{"formula": "In₄SbAs₃", "sg": "P4̄3m", "xc": "PET-MAD-S 1.6+D3(BJ) (machine-learned potential)", "formation energy [eV per atom]": -0.3}
{"formula": "Mn₃Fe₂Ni₅", "sg": "P4/mmm", "xc": "WC", "remark": "doubtful: it includes the strain energy of another functional's geometry", "formation energy [eV per atom]": 0.0}
{"formula": "SnWS₄", "sg": "P3m1", "xc": "PET-OMat-S (machine-learned potential)", "remark": "doubtful: it includes the strain energy of another functional's geometry", "formation energy [eV per atom]": -0.3}
{"formula": "LaNi₂P₂", "sg": "I4/mmm", "xc": "RPBE", "remark": "doubtful: it includes the strain energy of another functional's geometry", "formation energy [eV per atom]": -0.9}
{"formula": "TaNb₂WC₂", "sg": "P3m1", "case": "P3m1 chemical order, 10% hetero-pairs", "xc": "PET-OMAD-S (machine-learned potential)", "formation energy [eV per atom]": -0.4}
{"formula": "CdPtCl₆", "sg": "R3̄", "xc": "SevenNet-l3i5 (machine-learned potential)", "formation energy [eV per atom]": -0.6}
{"formula": "VAl₂Sn₃", "sg": "C222₁", "xc": "DFT-PBE", "formation energy [eV per atom]": 0.1}
{"formula": "beta-MnB", "xc": "PET-OMat-S (machine-learned potential)", "formation energy [eV per atom]": -0.5, "experiment": "formation enthalpy -75.3 kJ/mol (orthorhombic, 298.15 K)"}